Calculated properties

Calculations on the point defect W_Zr in m-zirconium dioxide (charge 0, spin 1, about C1 symmetry, nucleus: Zr with 7 O at 2.06 to 2.26 Å, 3.45 Å from the atom with the most spin) with HSE (remark: hardly checked against measurements for such a metal; the isotropic part is numerically unsure by about 3 MHz; the isotropic part lacks core polarization) yield a principal ⁹¹Zr hyperfine value (smallest in size) of -4.62 MHz, a principal ⁹¹Zr hyperfine value (middle in size) of -5.22 MHz and a principal ⁹¹Zr hyperfine value (largest in size) of -6.00 MHz.